W₃Se₂Te₄ [P3m1], tantalum-on-tungsten substitution (site 2 of 3), 1 in 12 by DD-r²SCANH → computed ε(lowest unoccupied) − ε(highest occupied) 0.000 eV